{"compound": "rhombohedral RuCa4O6", "space_group": "R-3c", "system": "uniaxial strain ε = -2.4% along [0001]", "method": "HSE06 hybrid DFT", "total magnetic moment per atom [μB/atom]": 0.18}
{"compound": "cubic RuPu", "space_group": "Pm-3m", "system": "uniaxial strain ε = +1.6% along [110]", "method": "r2SCAN meta-GGA", "remark": "doubtful", "total magnetic moment per atom [μB/atom]": 2.13}
{"compound": "B20 chromium monogermanide", "space_group": "P213", "system": "tetrahedral spin order", "method": "HSE06 hybrid DFT", "total magnetic moment per atom [μB/atom]": 0.00}
{"compound": "tetragonal AlPt2Cr", "space_group": "P4/mmm", "system": "in the CrPt2Ga lattice", "method": "HSE06 hybrid DFT", "total magnetic moment per atom [μB/atom]": 0.00}
{"compound": "MgNi6Ga", "space_group": "P4/mmm", "system": "on the lattice of MgPt6Ga", "method": "TASK", "total magnetic moment per atom [μB/atom]": 0.31}
{"compound": "γ-nickel(II) orthosilicate", "system": "pressure: 5 GPa", "method": "HSE06 hybrid DFT", "total magnetic moment per atom [μB/atom]": 0.57}
{"compound": "tetragonal Cu2EuSi2", "space_group": "I4/mmm", "system": "pressure: 16 GPa", "method": "AM05", "total magnetic moment per atom [μB/atom]": 1.32}
{"compound": "trigonal praseodymium oxysulphide (Pr2O2S)", "space_group": "P-3m1", "system": "(11-20)-plane biaxial strain: +1%", "method": "GGA-PBEsol", "total magnetic moment per atom [μB/atom]": 0.80}
{"compound": "monoclinic Co5MoTaW", "space_group": "Cm", "system": "in the WTaMoRu5 lattice", "method": "HSE06 hybrid DFT", "remark": "doubtful", "total magnetic moment per atom [μB/atom]": 1.26}
{"compound": "monoclinic RhCs4O4", "space_group": "C2/m", "method": "DFT-LDA", "total magnetic moment per atom [μB/atom]": 0.32}
{"compound": "orthorhombic Ag4Pd3Mn", "space_group": "Immm", "system": "ferromagnetic order", "method": "MS1", "total magnetic moment per atom [μB/atom]": 0.59}
{"compound": "tetragonal Al4Ni2CoTa", "space_group": "P4/mmm", "method": "HSE06 hybrid DFT", "total magnetic moment per atom [μB/atom]": 0.18}